First-principles data

## Pb$_4$Zr$_3$TiO$_{12}$ in Cm, No. 8
r2SCAN results
elastic stiffness C46: 15.5 GPa

## BaV(BF$_4$)F$_6$ in Pnma, No. 62
r2SCAN results
F 2p electron count per atom (filled states): 5.5
occupied F 2p band center relative to the valence band maximum: -1.74 eV

## AgZn$_7$Al$_4$ in P$\bar{3}$m1, No. 164
r2SCAN results
formation energy: 0.02 eV per atom

## K3LaSi2O7 in P63/mmc
r2SCAN results
mean Bader charge on potassium atoms: 0.86 e
mean Bader charge on lanthanum atoms: 2.21 e
mean Bader charge on silicon atoms: 3.31 e
mean Bader charge on oxygen atoms: -1.63 e

## CsHSO4 in P21/m
r2SCAN results
m$_e$*: 0.50 mₑ

## C$_{12}$H$_{12}$N$_2$O$_4$ in Cc, No. 9
r²SCAN+rVV10 shifted to the HSE06 gap results
RI at 589 nm (along a): 1.62
refractive index along c* at a wavelength of 589 nm: 1.80
refractive index n$_b$ at 589 nm: 1.95

## PtCu2Sn8 in C2/m
r2SCAN results
unscreened Drude plasma energy: 4.16 eV
unscreened plasma energy (minimum over polarisation directions): 3.81 eV
lowest-energy plasmon: 13.56 eV
plasmonic figure of merit −ε′/ε″ at 633 nm: 0.48
solar energy absorption of an opaque layer: 30 %
luminous transmittance T$_{lum}$ for a 10 nm thin film: 16 %

## TaRu$_6$In$_5$ in Cmmm, No. 65
r2SCAN results
interband ε$_2$ at 0.5 eV: 44
interband ε$_2$ at 0.75 eV: 21
interband ε$_2$ at 1 eV: 14
interband ε$_2$ at 1.25 eV: 11
interband ε$_2$ at 1.5 eV: 11
interband ε$_2$ at 2 eV: 17

## TiPt$_8$Cu$_2$ in C2/m, No. 12
r2SCAN results
mean ε2 over 800–2500 nm (interband only, no Drude term): 72

## Pu$_2$Rh$_2$In in P4/mbm, No. 127
r2SCAN results
average volume per atom: 21.3 Å³/atom

## Sr2Pd4GaGe3 in P-4m2
r2SCAN results
reflectance at 450 nm: 51 %
reflectance at 550 nm: 69 %
reflectance at 633 nm: 73 %
reflectance at 650 nm: 73 %

## NaMo6Se8 in R-3
r2SCAN results
CIELAB lightness: 69
a* (CIELAB colour): -3
b* value: 3
CIELAB chroma C*: 4

## Ti10Ga3As3 in P-62m
r2SCAN results
Ti 3d partial density of states at the Fermi level per eV per Ti atom: 0.79
Ga 4s partial density of states at the Fermi level per eV per Ga atom: 0.004
Ga 4p partial density of states at the Fermi level per eV per Ga atom: 0.077
As 4s partial density of states at the Fermi level per eV per As atom: 0.004
As 4p partial density of states at the Fermi level per eV per As atom: 0.049

## Pa$_3$TeI$_7$ in P3m1, No. 156
r²SCAN+rVV10 results
tellurium electric field gradient (V$_{zz}$): -1.19 ×10²¹ V/m²
electric field gradient asymmetry η at the tellurium nucleus: 0.00

## Sc2V3Si4 in P41212
r2SCAN results
formation energy: -0.78 eV per atom

## BaVF$_6$ in C2/m, No. 12
HSE06 results
size of the largest magnetic moment inside any vanadium atomic sphere: 0.78 Bohr magnetons

## ScNi$_2$Au in P4/mmm, No. 123
r2SCAN results
elastic stiffness C11: 242 GPa
elastic stiffness C12: 121 GPa
elastic stiffness C13: 125 GPa
elastic stiffness C33: 225 GPa
elastic stiffness C44: 90.6 GPa
elastic stiffness C66: 79.7 GPa

## PdPt$_3$ in I4/mmm, No. 139
HSE06 results
calculated VBM–CBM gap: 0.00 eV

## Bi$_2$AsSe in P2/c, No. 13
r²SCAN+rVV10 results
Bi 6s electron count per atom (filled states): 1.9
occupied Bi 6s band center relative to the Fermi level: -11.14 eV
Bi 6p electron count per atom (filled states): 2.7
As 4s electron count per atom (filled states): 1.8
occupied As 4s band center relative to the Fermi level: -10.85 eV
As 4p electron count per atom (filled states): 3.6

## BiCrSe$_2$ in R$\bar{3}$m, No. 166
r²SCAN+rVV10 results
absolute value of the nuclear quadrupole coupling constant of chromium: 4.00 MHz
max. NQR freq. (Cr): 2.00 MHz
selenium electric field gradient (V$_{zz}$): 10.4 ×10²¹ V/m²
electric field gradient asymmetry η at the selenium nucleus: 0.00

## LiCuMnO$_4$ in Imma, No. 74
r2SCAN results
average spin moment m$_s$ per Cu site including the moments it induces: 1.9 Bohr magnetons
average spin moment m$_s$ per Mn site including the moments it induces: 2.91 Bohr magnetons

## KMg$_2$Cd$_2$As$_3$ in R$\bar{3}$m, No. 166
r²SCAN+rVV10 results
bulk-to-shear modulus ratio: 1.53
longitudinal sound velocity v$_L$: 4.17 km/s
transverse sound velocity: 2.46 km/s
average sound velocity: 2.73 km/s
Debye temperature T$_D$: 277 K
minimum lattice thermal conductivity: 0.59 W/mK

## Rb2NbI5Br in I4mm
HSE06 results
calculated VBM–CBM gap: 1.42 eV

## perovskite SrHfS3 in Pnma
r²SCAN shifted to the HSE06 gap results
RI at 589 nm (along a): 2.68
refractive index n$_b$ at 589 nm: 2.89
refractive index n in the crystallographic c direction at λ = 589 nm: 2.70

## Ba$_3$In$_2$O$_5$F$_2$ in I4/mmm, No. 139
r2SCAN results
conduction-band effective mass parallel to the ab plane: 0.28 mₑ
electron effective mass along the c axis: 1.0 mₑ

## Sr3Al2As4 in C2/c
r²SCAN+rVV10 results
mean Bader charge on strontium atoms: 1.44 e
mean Bader charge on aluminum atoms: 2.00 e
mean Bader charge on arsenic atoms: -2.08 e

## Ba4AgTlI2 in P2/m
r²SCAN+rVV10 results
intraband plasma frequency: 1.65 eV
square root of the mean-square Fermi velocity: 2.98 ×10⁵ m/s
ρλ: 58.4 ×10⁻¹⁶ Ω m²
lowest Drude plasma frequency: 0.97 eV
highest plasma frequency ω$_p$ in any direction: 2.14 eV
ρλ along the most favorable axis: 40.6 ×10⁻¹⁶ Ω m²

## Ti2Fe2Ir2InGa in P-4m2
r2SCAN results
remark: metallic, and in good metals electrons carry most of the heat
bulk-to-shear modulus ratio: 2.78
longitudinal sound velocity v$_L$: 4.88 km/s
transverse sound velocity: 2.41 km/s
average sound velocity: 2.70 km/s
Debye temperature T$_D$: 329 K
minimum lattice thermal conductivity: 0.90 W/mK

## Pd$_4$Cu$_3$Ag$_2$ in C2/m, No. 12
r2SCAN results
first-neighbor distance r(Cu–Cu): 2.53 Å
first-neighbor distance r(Pd–Cu): 2.63 Å
first-neighbor distance r(Cu–Ag): 2.69 Å

## Pd$_2$PtSn$_4$ in C2/m, No. 12
r2SCAN results
reflectance at 450 nm: 57 %
reflectance at 550 nm: 61 %
reflectance at 633 nm: 63 %
reflectance at 650 nm: 64 %

## SrMg$_2$Bi$_2$ in C2/m, No. 12
r²SCAN+rVV10 shifted to the HSE06 gap results
calculated absorption onset relative to the band gap: 0.37 eV
optical absorption edge at 10 μm⁻¹ (direct transitions only): 1.84 eV
α$_{direct}$ at λ = 589 nm: 24 per μm
ideal solar cell efficiency η (thickness L = 0.5 μm, direct absorption): 11.2 %

## Rb$_8$ZrMo$_6$O$_{24}$ in C2/m, No. 12
r²SCAN shifted to the HSE06 gap results
index of refraction at 589 nm along a principal axis tilted 49° from a: 1.84
refractive index n$_b$ at 589 nm: 1.85
principal refractive index at 589 nm (axis inclined 31° to c): 1.88